Compound, Case, Method, Remark, Result
"TiN/o-Hf₀.₅Zr₀.₅O₂/TiN stack in short circuit ((001)-oriented Pca2_1 film, Ti-terminated (111) electrodes)", "8 cation planes thick, ordered alloy, rock-salt TiN strained to fit the film, abrupt single-domain model, polarization counted from cubic fluorite, with 1/2 H added for each outermost cation at its top interface, polarized toward the top interface, at the interface that the polarization points toward", r²SCAN+rVV10, not checked against measurements, "interplanar distance from the film's interfacial cation layer to the nearest electrode plane 2.58 Å; interface-plane rumpling on the electrode side 0.26 Å; net charge of the nearer electrode half by Bader partitioning, normalised to interface area 4.72 e/nm²; ⟨q_Bader⟩ of the film's outermost H atoms -0.73 e; ⟨q_Bader⟩ of the film's outermost O atoms -1.36 e; maximum H–cation rumpling at the film's termination (positive for H outward) 1.62 Å"
short-circuited Ru(0001)/ZrO₂(111)/Ru(0001) capacitor with a polar Pca2_1 film, "6 cation planes thick, hcp Ru strained to fit the film, abrupt single-domain model, polarization counted from cubic fluorite, with 1/2 O added for each outermost cation at its top interface, polarized away from the top interface, at the interface that the polarization points toward", r²SCAN+rVV10, not checked against measurements, "interplanar distance from the film's interfacial cation layer to the nearest electrode plane 2.82 Å; interface-plane rumpling on the electrode side 0.16 Å; net charge of the nearer electrode half by Bader partitioning, normalised to interface area -0.60 e/nm²; ⟨q_Bader⟩ of the film's outermost O atoms -1.28 e; maximum O–cation rumpling at the film's termination (positive for O outward) 0.81 Å"
a shorted capacitor of polar (Pca21) HfO2 (001) between Cr(110) electrodes, "8 cation planes thick, bcc Cr strained to fit the film, abrupt single-domain model, polarization counted from cubic fluorite, at the interface that the polarization points away from", r²SCAN+rVV10, not checked against measurements; the electrode is strained by up to 5.4%, "interplanar distance from the film's interfacial cation layer to the nearest electrode plane 2.68 Å; interface-plane rumpling on the electrode side 0.27 Å; net charge of the nearer electrode half by Bader partitioning, normalised to interface area 3.79 e/nm²; ⟨q_Bader⟩ of the film's outermost O atoms -1.29 e; maximum O–cation rumpling at the film's termination (positive for O outward) 1.52 Å"
short-circuited capacitor of monoclinic P21/c HfO₂ (001) between Ta-terminated TaN(111) electrodes, "8 cation planes thick, clamped to the polar phase's lattice, twofold axis a along the polar phase's long axis, rock-salt TaN strained to fit the film, abrupt single-domain model, at the narrower of its two interfaces", r²SCAN+rVV10, not checked against measurements; the film reconstructed here, "interplanar distance from the film's interfacial cation layer to the nearest electrode plane 2.59 Å; interface-plane rumpling on the electrode side 0.45 Å; net charge of the nearer electrode half by Bader partitioning, normalised to interface area 3.81 e/nm²; ⟨q_Bader⟩ of the film's outermost O atoms -1.33 e; maximum O–cation rumpling at the film's termination (positive for O outward) 1.38 Å"
short-circuited CoAl/PbTiO₃/CoAl (001) heterostructure with Co-terminated CoAl and with PbTiO₃ in the tetragonal P4mm phase, "16 cation planes thick, ending in TiO2 below and PbO above, CsCl-type CoAl strained to fit the film, abrupt single-domain model, polarized toward the top interface, at the interface that the polarization points away from", r²SCAN+rVV10, not checked against measurements, "interplanar distance from the film's interfacial cation layer to the nearest electrode plane 2.12 Å; interface-plane rumpling on the electrode side 0.00 Å; net charge of the nearer electrode half by Bader partitioning, normalised to interface area 2.73 e/nm²; ⟨q_Bader⟩ of the film's outermost O atoms -1.17 e; maximum O–cation rumpling at the film's termination (positive for O outward) 0.28 Å"
"short-circuited asymmetric capacitor of tetragonal PbTiO₃ (001) (P4mm) on SrRuO₃(001) with SrO termination, topped by Pt(001)", "17 cation planes thick, ending in TiO2, cubic perovskite SrRuO3 and fcc Pt strained to fit the film, abrupt single-domain model, polarized away from the top interface, reached by spontaneous reversal from the opposite polarity, at the interface that the polarization points away from", r²SCAN+rVV10, not checked against measurements; the film reconstructed here, "interplanar distance from the film's interfacial cation layer to the nearest electrode plane 2.30 Å; interface-plane rumpling on the electrode side 0.00 Å; net charge of the nearer electrode half by Bader partitioning, normalised to interface area 1.19 e/nm²; ⟨q_Bader⟩ of the film's outermost O atoms -1.10 e; maximum O–cation rumpling at the film's termination (positive for O outward) 0.21 Å"
short-circuited WN(0001)/ZnO(0001)/WN(0001) capacitor with a wurtzite film and W-terminated electrodes, "8 cation planes thick, NiAs-type WN strained to fit the film, single domain, at the interface that the polarization points away from", r²SCAN+rVV10, not checked against measurements; an interface reacted; the film reconstructed here, "interplanar distance from the film's interfacial cation layer to the nearest electrode plane 3.53 Å; interface-plane rumpling on the electrode side 0.02 Å; net charge of the nearer electrode half by Bader partitioning, normalised to interface area 10.14 e/nm²; ⟨q_Bader⟩ of the film's outermost O atoms -1.02 e; maximum O–cation rumpling at the film's termination (positive for O outward) 2.29 Å"
"HfN/o-HfO₂/HfN stack in short circuit ((001)-oriented Pca2_1 film, N-terminated (111) electrodes)", "8 cation planes thick, rock-salt HfN strained to fit the film, abrupt single-domain model, polarization counted from cubic fluorite, at the interface that the polarization points toward", r²SCAN+rVV10, not checked against measurements; the electrode is strained by up to 5.8%; an electrode reconstructed; the film reconstructed here, "interplanar distance from the film's interfacial cation layer to the nearest electrode plane 2.37 Å; interface-plane rumpling on the electrode side 1.43 Å; net charge of the nearer electrode half by Bader partitioning, normalised to interface area -1.90 e/nm²; ⟨q_Bader⟩ of the film's outermost O atoms -1.28 e; maximum O–cation rumpling at the film's termination (positive for O outward) 0.28 Å"
ferroelectric orthorhombic (Pca2_1) Hf₀.₅Zr₀.₅O₂(001) sandwiched between short-circuited Ni(001) electrodes, "film of 4 cation layers, cation-ordered alloy, lattice-matched fcc Ni, sharp interfaces and one domain, cubic fluorite as the P = 0 reference, at the interface into which the polarization points", r²SCAN+rVV10, not checked against measurements, "interplanar distance from the film's interfacial cation layer to the nearest electrode plane 2.27 Å; interface-plane rumpling on the electrode side 0.49 Å; net charge of the nearer electrode half by Bader partitioning, normalised to interface area -1.33 e/nm²; mean magnetic moment in the electrode's first plane 0.63 μB; ⟨q_Bader⟩ of the film's outermost O atoms -1.26 e; maximum O–cation rumpling at the film's termination (positive for O outward) 0.55 Å"
"TiN/o-ZrO₂/TiN stack in short circuit ((001)-oriented Pca2_1 film, Ti-terminated (111) electrodes)", "8 cation planes thick, rock-salt TiN strained to fit the film, abrupt single-domain model, polarization counted from cubic fluorite, with 1/2 O added for each outermost cation at its top interface, polarized toward the top interface, at the interface that the polarization points toward", r²SCAN+rVV10, not checked against measurements; the film reconstructed here, "interplanar distance from the film's interfacial cation layer to the nearest electrode plane 2.70 Å; interface-plane rumpling on the electrode side 0.34 Å; net charge of the nearer electrode half by Bader partitioning, normalised to interface area 8.70 e/nm²; ⟨q_Bader⟩ of the film's outermost O atoms -1.41 e; maximum O–cation rumpling at the film's termination (positive for O outward) 1.58 Å"
wurtzite-type ZnO(0001) layer contacted on both sides by grounded WSi₂(110) electrodes, "8 cation planes thick, tetragonal WSi2 strained to fit the film, abrupt single-domain model, at the interface that the polarization points away from", r²SCAN+rVV10, not checked against measurements; the electrode is strained by up to 5.8%, "interplanar distance from the film's interfacial cation layer to the nearest electrode plane 2.90 Å; interface-plane rumpling on the electrode side 0.92 Å; net charge of the nearer electrode half by Bader partitioning, normalised to interface area 4.47 e/nm²; ⟨q_Bader⟩ of the film's outermost O atoms -1.32 e; maximum O–cation rumpling at the film's termination (positive for O outward) 0.80 Å"
a shorted capacitor of polar (Pca21) Hf0.5Zr0.5O2 (001) between O-ended RuO2(100) electrodes, "8 cation planes thick, ordered alloy, rutile RuO2 strained to fit the film, abrupt single-domain model, polarization counted from cubic fluorite, with 1 O removed for each outermost cation at its top interface, polarized toward the top interface, at the interface that the polarization points away from", r²SCAN+rVV10, not checked against measurements; an electrode reconstructed; the film reconstructed here, "interplanar distance from the film's interfacial cation layer to the nearest electrode plane 1.71 Å; interface-plane rumpling on the electrode side 0.43 Å; net charge of the nearer electrode half by Bader partitioning, normalised to interface area -0.83 e/nm²; ⟨q_Bader⟩ of the film's outermost O atoms -1.04 e; maximum O–cation rumpling at the film's termination (positive for O outward) 1.53 Å"